Formula; Functional; VBM depth below vacuum [eV]
layered hexagonal MgMoN2(10-10) slab; DFT-r2SCAN; 3.4